According to binary-encounter-Bethe (BEB) theory on Hartree-Fock orbitals with an ωB97M-V threshold, gaseous Ga(iPr)3 (name: triisopropylgallium) (remark: not checked against measurements) has a total EI cross section (70 eV) of 27.9 Å², a total EI cross section (100 eV) of 27.2 Å², a total EI cross section (200 eV) of 21.6 Å², a total EI cross section (500 eV) of 12.7 Å² and a total EI cross section (1000 eV) of 7.79 Å².
According to transition-state theory on rev-vdW-DF2//r2SCAN+rVV10, the etch step Cl2(g) → 2 Cl (together on the site's own Si), with the surface's Ge-Si (the named bond) and Si-Cl parted (the first reaction of Cl2 near the Si-Ge back bond of (*Ge)(*Si)SiCl2; once the site has reacted with 1 Cl2) on Si0.5Ge0.5(100)-(2×1), with one Cl on each dimer atom (1.22 nm² cell) (remark: r2SCAN+rVV10 missed its lab check on barriers; a higher saddle may lie on the way; another bond may react more easily; includes the strain of a crowded layer; one random arrangement of the alloy) has a log10 of the pseudo-first-order rate constant in s⁻¹ per free site, from the gas at 1 Torr and 25 °C of -5.9, a log10 of the pseudo-first-order rate constant in s⁻¹ per free site, from the gas at 1 Torr and 250 °C of -2.3, a log10 of the pseudo-first-order rate constant in s⁻¹ per free site, from the gas at 1 Torr and 600 °C of -0.3, a common logarithm of the elementary-step rate constant in s⁻¹ at 25 °C, referenced to the adsorbed state of 0.8 and a common logarithm of the elementary-step rate constant in s⁻¹ at 250 °C, referenced to the adsorbed state of 5.4.
According to RPBE on r2SCAN geometries, Cu replacing Ta at a stacking fault with (0001) fault plane in tantalum disilicide (space group P6222) (fault vector 1/6[2-1-10]) (remark: not checked against measurements; a lower structure may be missing) has an E_seg at the site nearest the fault plane, negative for binding of 0.312 eV and a minimum segregation energy among sites near the fault, negative if attractive of -0.085 eV.
According to harmonic transition-state theory on optB88-vdW//rev-vdW-DF2, CH3CCH2* → CH3CCH* + H* on W(110) (remark: the same calculation in rev-vdW-DF2 missed its lab check on barriers; the saddle is mainly another motion than the bond's breaking) has a log10(k_f/s⁻¹) at 200 °C of 12.4, a log10(k_f/s⁻¹) at 300 °C of 12.5, a log10(k_f/s⁻¹) at 400 °C of 12.6 and a log10 of the backward rate constant in site⁻¹ s⁻¹ at 300 °C and unit coverages of 0.1.
According to r2SCAN + transition-state theory, H_i in a-In-Ga-Zn-O (In:Ga:Zn = 4:1:1) (S5 (174-atom structural model)) (remark: a learned potential made the glass; the activation energy is too high, to judge by measurements) has a base-10 logarithm of the defect diffusivity in cm²/s at 100 °C in the +1 charge state of -20.0, a base-10 logarithm of the defect diffusivity in cm²/s at 200 °C in the +1 charge state of -16.2, a base-10 logarithm of the defect diffusivity in cm²/s at 300 °C in the +1 charge state of -13.7 and a base-10 logarithm of the defect diffusivity in cm²/s at 400 °C in the +1 charge state of -12.0.
According to r2SCAN meta-GGA, P63mc 4H-SiC with 1.56% substitution of C by Ga (7.6×10²⁰ cm⁻³) (periodic neutral impurity centers of 3m symmetry, hexagonal site with a first shell of 4 Si, pristine r2SCAN lattice vectors, non-SOC calculation) (remark: not checked against measurements; another form is close in energy, and other methods may prefer it) has a calculated average majority-spin in-gap impurity band energy relative to the VBM of 0.81 eV, a calculated lower edge of the majority-spin in-gap impurity band relative to the VBM of 0.55 eV, a calculated in-gap IB maximum, E_max − E_v (majority spin) of 1.06 eV, a fractional occupation of the majority-spin impurity band in the band gap of 100 %, a Ga contribution to the majority-spin impurity band in the band gap of 29 % and a percentage of the dopant-induced majority-spin band in the gap residing on the atoms next to gallium of 24 %.
According to PBEsol (partly with r2SCAN force constants) + T-matrix and Boltzmann transport, interstitial molybdenum in wurtzite aluminum nitride (charge state 0, defect concentration 1×10²⁰ cm⁻³, T = 300 K, within the RTA) (remark: the same calculation in r2SCAN missed its lab check; from a small supercell, whose images affect the defect strongly) has a frequency up to which the spectral thermal conductivity integrates to 50% of κ_lat of 3.1 THz and a phonon MFP Λ at κ_cum/κ_L = 50% of 270 nm.
At the HSE06 hybrid DFT level, interstitial Cl in amorphous In-Ga oxide (In:Ga = 1:5) (mean over 4 sites with 1 In + 1 Ga around the defect's anion, Fermi level at the conduction band minimum, against ½Cl2) (remark: a learned potential made the glass; not checked against measurements) shows an E^f (q = -1) of -0.57 eV.
According to r2SCAN+rVV10, initially bare (10-10)-oriented GaN after a surface uptake of 1.0 × 10¹⁴ HCl/cm² (0.99 nm² surface cell) has a pre-modification mean Bader charge of surface Ga that becomes bonded to 1 added Cl of 1.55 e, a mean atoms-in-molecules (AIM) Bader charge after the modification for surface Ga having 1 added Cl in its coordination shell of 1.69 e, a pre-modification average Ga–N back-bond distance (bonds that remain unbroken) at surface Ga sites that bind 1 added Cl of 1.867 Å and an avg. Ga-N back bond length, modified surface, intact bonds, surface Ga with 1 added Cl of 1.942 Å.
According to ωB97M-V//ωB97X-D3(BJ), the gas-phase dissociative ionization e⁻ + SnCl2(py) → SnCl2 + pyridine⁺ + 2 e⁻ (py: pyridine) (remark: not checked against measurements) has a thermodynamic threshold energy at 0 K of 10.13 eV.
According to RPBE//rev-vdW-DF2, the elementary step *Ti(NH3)F2 → *Ti(NH2)(HF)F on the N/Ti-terminated (100) surface of TiN (remark: this method puts whole depositions too far uphill) has a reaction energy with each species adsorbed separately of 1.45 eV.
According to DFT (PBEsol), a kink in the close-packed ledges of alternating A and B character on the (0001) surface plane of ruthenium (space group P63/mmc) (unreconstructed, from vicinal (-1 4 -3 25), kink spacing 9.4 Å, terrace width 8.3 Å, averaged over A and B steps and over Ru atoms with coordination number 8 (cutoff 3.15 Å)) has a displacement Δz from the ideal bulk site along the outward normal of the vicinal surface of -0.11 Å, a mean signed deviation of bond lengths from their bulk values of -1.8 % and a centre of gravity of the occupied d states referenced to the Fermi energy of -2.67 eV.
According to rev-vdW-DF2, O adatom layer on the (0001) face of cobalt (surface cell area 0.85 nm²) has a work function for an areal density of 1.2 adsorbates per nm² of 5.33 eV, a mean Bader charge per adsorbate at 1.2 per nm² of -0.93 e, a work function for an areal density of 4.7 adsorbates per nm² of 5.73 eV, a mean Bader charge per adsorbate at 4.7 per nm² of -0.91 e, a work function for an areal density of 7.1 adsorbates per nm² of 6.18 eV and a mean Bader charge per adsorbate at 7.1 per nm² of -0.88 e.
At the scalar-relativistic CCSD(T) level, an isolated pair of neutral Mg and W atoms (lowest electronic state found, relative to the separate atoms) (remark: not checked against measurements) shows a pair potential V(r) at r = 0.6 Å of 699.6 eV, a pair potential V(r) at r = 0.7 Å of 406.5 eV and a pair potential V(r) at r = 0.8 Å of 253.2 eV.
According to rev-vdW-DF2, the sublimation Ga2(C5H10N)2H4(s) → Ga2(C5H10N)2H4(g) (C5H10N has SMILES C1CC[N-]CC1) (molecular crystal, space group P21/c, Z = 2 in the primitive cell) (remark: this method missed its lab check on differences between like compounds) has a zero-point energy change on sublimation of -2.4 kJ mol⁻¹.
At the rev-vdW-DF2 level, S substituting for one Co atom at a depth of 3.0 Å in Co/Si-terminated CoSi(100) (S displaced from the lattice site after relaxation) shows a z(S) − z(top atoms of clean surface) of -2.26 Å, a Δr(S) relative to the lattice site of 0.81 Å, a closest sulfur–cobalt contact distance of 2.15 Å, a closest sulfur–silicon contact distance of 2.26 Å, a S Bader charge of -0.90 e and a maximal displacement magnitude among host atoms of 0.68 Å.
At the DD-PBE0 level, interstitial F in amorphous In-Zn-O with an In/Zn atomic ratio of 5/1 (fluoride site at q = -1, F–In bond lengths 2.19, 2.25 and 2.34 Å, E_F at the CBM, referenced to ½F2) (remark: a learned potential made the glass; not checked against measurements; one site in one model) shows an E^f (q = -1) of -2.89 eV.
At the PBE0-D3(BJ)//ωB97X-D3(BJ) level, the gas-phase ion-pair formation e⁻ + allyl → CH2CHCH⁺ (rearranged) + H⁻ + e⁻ (parent molecule: allyl radical) (remark: not checked against measurements) shows a thermodynamic threshold energy at 0 K of 11.30 eV.
According to PBE0-D3(BJ), gaseous Ta(NEt)I3 has a Ta-N bond distance, center to ligand of 1.733 Å, a Ta-I bond distance, center to ligand of 2.642 Å, an IAO atomic charge at the Ta centre of 0.95 e and a net Bader charge on the Ta center of 2.11 e.
According to PBEsol + Boltzmann transport with a constant mean free path, the scandium platinum germanide ScPtGe (space group Pnma) (structure optimized with r2SCAN, axes chosen so that c > a > b) (remark: the same calculation in r2SCAN missed its lab check; so anisotropic that a polycrystal's value can lie far from the mean) has an ordinary low-field Hall coefficient R_H for B ∥ a at 295 K (negative for electrons) of 3.12 ×10⁻¹⁰ m³/C, an ordinary Hall coefficient for B ∥ b and ω_cτ ≪ 1 at 295 K (R_H < 0 for electrons) of 1.75 ×10⁻¹⁰ m³/C, a 295 K low-field ordinary Hall coefficient (B along c, electrons negative, holes positive) of 2.11 ×10⁻¹⁰ m³/C and a directional mean of the ordinary Hall coefficient for ω_cτ ≪ 1 at 295 K (R_H < 0 for electrons) of 2.33 ×10⁻¹⁰ m³/C.
At the RPBE//rev-vdW-DF2 level, the reaction Ir(cyclo[CCH2CH2CHCHCH2CH2CH])(EtCp)* → Ir(EtCp)* + cyclo[CCH2CH2CHCHCH2CH2CH]* on Ir(111) (remark: this method puts whole depositions too far uphill) shows a reaction energy with each species adsorbed separately of -0.43 eV.
At the B3LYP-D4/C-PCM level, the aqueous oxidation of the Si-Si bond of Si(SiH3)(PH2)(OH)-SiH3 (a cluster model of silicon with phosphorus) by H2O2 (3 additional explicit water molecules, 1 M etchant, stepwise oxidation) (remark: this method missed its lab check) shows a free energy rise between the two structures that determine the ωB97M-V barrier (25 °C) of 118.8 kJ mol⁻¹.
At the rev-vdW-DF2 level, the reaction Cu(hfac)(vtms)* → Cu(hfac)* + vtms* on Al-terminated θ-CuAl2(001) precovered with 5.5 CH3 per nm² (1.83 nm² cell, hfac: hexafluoroacetylacetonate, vtms: vinyltrimethylsilane, SiC5H12) (remark: the saddle has no imaginary mode on a rigid slab; the surface itself rearranges; the layer rearranges into a higher form than its reference, and a lower one may exist; further bonds break past the saddle) shows a length of the breaking Cu-C bond in the transition state of 3.49 Å and a ZPE difference between transition state and initial state of -0.06 eV.
According to a collision-limit estimate on ωB97M-V//PBE0-D3(BJ), the gas-phase reaction InMe2(OAc) → InMe2 + OAc (remark: not checked against measurements) has a log10 of an upper bound on the high-pressure rate constant in s⁻¹ at 200 °C of -30.9, a log10 of an upper bound on the high-pressure rate constant in s⁻¹ at 300 °C of -22.2 and a log10 of an upper bound on the high-pressure rate constant in s⁻¹ at 400 °C of -16.0.
According to PBEsol on rescaled r2SCAN geometries, a freestanding 1.12 nm (111) film of ruthenium aluminide (space group Pm-3m) (conduction along [1-21] at 300 K, ordered array of 6.5 nitrogen adatoms per nm² on the upper face of 13 atomic layers ending in aluminum on both sides) (remark: not checked against measurements) has a ballistic conductance per width G/W at -0.2 eV relative to the Fermi level of 11.0 G₀/nm, a ballistic conductance per width G/W at -0.1 eV relative to the Fermi level of 9.51 G₀/nm, a ballistic conductance per width G/W at +0.1 eV relative to the Fermi level of 7.50 G₀/nm and a ballistic conductance per width G/W at +0.2 eV relative to the Fermi level of 6.08 G₀/nm.
At the rev-vdW-DF2 level, adsorbed Mo(c-CCHCHCHCHCH)(C6H6) on Mo(111) (remark: this method missed its lab check) shows a formation energy, ΔE_form, using solid Mo, CH4 gas and H2 gas as references of 9.43 eV.
At the ωB97X-D3(BJ) level, the complex of RhCl2I with AlClI2 formed when RhCl3 and AlI3 exchange ligands in the gas phase (singlet state) shows a Rh–Cl distance (bond broken in the reaction) of 2.55 Å, a Mayer bond order of the Rh–Cl bond broken in the reaction of 0.41, an Al–I distance (bond broken in the reaction) of 4.68 Å, a Mayer bond order of the Al–I bond broken in the reaction of 0.00, a distance between the Rh and I atoms that become bonded in the reaction of 2.50 Å and a Mayer bond order (MBO) of the Rh–I bond created during the reaction of 1.11.
According to HSE06 hybrid DFT, wurtzite Al0.67Sc0.33N doped with Si (12.5% of cation sites), charge-compensated by cation vacancies (4.17% of cation sites) (relaxed lattice parameters and positions (zero stress), one Al24Sc16Si6N48 SQS, no configurational averaging) (remark: this method missed its lab check) has a calculated band gap (counting any defect levels) of 3.59 eV.
According to r2SCAN-D4//PBE0-D3(BJ), the gas-phase reaction GaH2(NH2) → GaH(NH2) + H (remark: not checked against measurements) has a BDE at 298 K of 333.1 kJ mol⁻¹.
At the HSE06 on r2SCAN geometries level, a Zn atom (neighbours O at 1.88, 1.95, 1.99 and 2.14 Å; nearest metal Zn at 2.82 Å; 2.38 Å from the defect) at an O vacancy (charge +1; the missing O was bonded to 2 Ga and 2 Zn; nearest metals Ga at 1.9 Å, Zn at 2.4 Å, Zn at 2.4 Å, Ga at 2.7 Å and Ga at 3.5 Å) in amorphous indium gallium zinc oxide with an atomic ratio of In:Ga:Zn = 1:3:6 (remark: not checked against measurements; a learned potential made the glass; the isotropic part lacks core polarization; this form is never the stable one in HSE06) shows an A_iso(⁶⁷Zn) of 4.5 MHz, a ⁶⁷Zn hyperfine principal value (smallest in magnitude) of 2.6 MHz, an intermediate-magnitude principal value of the ⁶⁷Zn hyperfine tensor of 3.8 MHz and a largest-magnitude principal component of the zinc-67 hyperfine interaction of 7.2 MHz.
According to CCSD(T)//ωB97X-D3(BJ), the gas-phase ion-pair formation e⁻ + GeCl(NH2) → GeCl⁺ + NH2⁻ + e⁻ (remark: not checked against measurements) has a thermodynamic threshold energy at 0 K of 10.43 eV.
At the r2SCAN+rVV10 level, polar orthorhombic (Pca21) Hf0.5Zr0.5O2 with Ca on 6.25% of the cation sites and compensating vacancies on 3.12% of the O sites (stress-free, one quasi-random Hf15Zr15Ca2O62 cell, uniform polarization reversal through the tetragonal structure) (remark: this method missed its lab check; the tetragonal structure is distorted; real films switch at far lower fields) shows a forward-switching intrinsic E_c, from the steepest gradient of the energy–polarization path of 11.6 MV/cm and an ideal coercive field from the steepest point of the switching energy profile, backward of 9.3 MV/cm.